Simulation summary

- SiO₂(101) (α-cristobalite) with a surface hydroxyl density of 4.9 nm⁻² in the form of single silanols, etch step (*CH2)(*O)2SiF + HF(g) + H2O(g) → (*O)2SiF2 + *CH3 + H2O(g) (HF breaking the Si-C back bond, with H2O as the proton's relay; CH2 in place of one of the site's O neighbours), lateral cell area of 1.63 nm²: transition-state theory on RPBE//r2SCAN+rVV10 (remark: r2SCAN+rVV10 missed its lab check on barriers) log10 of the rate constant of crossing the barrier in s⁻¹ (from the adsorbed state, 25 °C) -31.1, log10 of the rate constant of crossing the barrier in s⁻¹ (from the adsorbed state, 250 °C) -12.8, log10 of the rate constant of crossing the barrier in s⁻¹ (from the adsorbed state, 600 °C) -3.0
- Si₀.₅Ge₀.₅(100)-(2×1) with its dimer atoms each bearing one H, etch step (*Ge)(*GeH)(*Si)SiH + HF(g) + H2O(g) → (*Ge)(*GeH)(*Si)SiF + H2(g) + H2O(g) (HF replacing H, with H2O as the proton's relay), Si site with initial d(Si–H) = 1.49 Å, d(Si–Si) = 2.36 Å, d(Si–Ge) = 2.40, 2.45 Å, 1.22 nm² supercell: transition-state theory on ωB97M-V//r2SCAN+rVV10 with a CCSD(T) cluster correction (remark: r2SCAN+rVV10 missed its lab check on barriers; one random arrangement of the alloy) log10 of the rate constant of crossing the barrier in s⁻¹ (from the adsorbed state, 25 °C) -10.3, log10 of the rate constant of crossing the barrier in s⁻¹ (from the adsorbed state, 250 °C) -0.8, log10 of the rate constant of crossing the barrier in s⁻¹ (from the adsorbed state, 600 °C) 4.2
- H-covered Si(001)-2×1, reaction H* + H* → H2(g) (recombinative desorption) at neighbouring atoms of two dimers in one row (Si-H and Si-H), 2.36 nm² slab cell: transition-state theory on rev-vdW-DF2//r2SCAN+rVV10 (remark: r2SCAN+rVV10 missed its lab check on barriers) log10 of the rate constant of crossing the barrier in s⁻¹ (400 °C) -1.2, log10 of the rate constant of crossing the barrier in s⁻¹ (600 °C) 2.3, log10 of the rate constant of crossing the barrier in s⁻¹ (800 °C) 4.5, log10 of the rate constant of crossing the barrier in s⁻¹ (1000 °C) 6.1
- otherwise H-covered Ge(001)-2×1, reaction SnH3* → SnH* + H2(g) (elimination from an adsorbed fragment; the group's H leaves with one of its own H atoms) at the two atoms of one dimer (Ge-SnH3 and Ge-H), 2.56 nm² cell: transition-state theory on HSE06-D3(BJ)//r2SCAN+rVV10 (remark: not checked against measurements; a higher saddle may lie on the way; a lower path may exist; the surface rearranged as it relaxed) log10 of the rate constant of crossing the barrier in s⁻¹ (300 °C) 0.7, log10 of the rate constant of crossing the barrier in s⁻¹ (400 °C) 2.5, log10 of the rate constant of crossing the barrier in s⁻¹ (500 °C) 3.8
- hydrogen-passivated silicon (001) 2×1 surface at −3.0% strain parallel to the surface, reaction C (second layer) + Si (top layer) → C (top layer) + Si (second layer) (direct exchange between the top two layers; the two bonded atoms swap places directly, with no adatom or vacancy to help), 2.22 nm² slab cell: transition-state theory on HSE06-D3(BJ)//r2SCAN+rVV10 (remark: not checked against measurements) log10 of the rate constant of crossing the barrier in s⁻¹ (400 °C) -10.7, log10 of the rate constant of crossing the barrier in s⁻¹ (600 °C) -5.0, log10 of the rate constant of crossing the barrier in s⁻¹ (800 °C) -1.5, log10 of the rate constant of crossing the barrier in s⁻¹ (1000 °C) 0.9